With r2SCAN+rVV10, we obtain for tetragonal SrO₂ (001) deposited on β-TeO₃ (01-12) a work of separation of 0.777 J/m2, a shortest nearest-neighbor distance across the interface of 2.41 Å and a potential step due to the interface dipole of -3.06 eV.
With r2SCAN+rVV10, we obtain for orthorhombic ZrGeTe₄ (010) deposited on pyrochlore La₂Zr₂O₇ (110) a work of separation of 0.462 J/m2, a shortest nearest-neighbor distance across the interface of 3.10 Å and a potential step due to the interface dipole of 0.0272 eV.
With r2SCAN+rVV10, we obtain for cubic CdS (110) deposited on cuprite Cu₂O (110), coincidence cell 2 a work of separation of 1.03 J/m2, a shortest nearest-neighbor distance across the interface of 2.11 Å and a potential step due to the interface dipole of 0.193 eV.
Calculations on orthorhombic AuSn₄ (010) deposited on tetragonal Ni₃P (110) with r2SCAN+rVV10 yield a work of separation of 1.71 J/m2, a shortest nearest-neighbor distance across the interface of 2.54 Å and a contact potential difference Φ(AuSn₄) − Φ(Ni₃P) of -0.715 eV.
With r2SCAN+rVV10, we obtain for cubic NiMnSb (110) deposited on D03 LaMg₃ (110) a work of separation of 2.28 J/m2, a shortest nearest-neighbor distance across the interface of 2.55 Å and a contact potential difference Φ(NiMnSb) − Φ(LaMg₃) of 0.887 eV.
With r2SCAN+rVV10, we obtain for Fm-3m Cu(111) on Pm-3m Na3OCl(100), fit 3 (remark: this method failed a lab check: work of separation) a work of separation of 1.01 J/m2.
Calculations on rhombohedral AgScO₂ (0001) deposited on hexagonal BeO (10-10), coincidence cell 2 with r2SCAN+rVV10 yield a work of separation of 0.842 J/m2, a shortest nearest-neighbor distance across the interface of 2.19 Å and a potential step due to the interface dipole of 0.0784 eV.
With r2SCAN+rVV10, we obtain for hexagonal Ru (10-10) deposited on cubic VN (100) a work of separation of 3.15 J/m2, a shortest nearest-neighbor distance across the interface of 2.08 Å and a contact potential difference Φ(Ru) − Φ(VN) of 0.989 eV.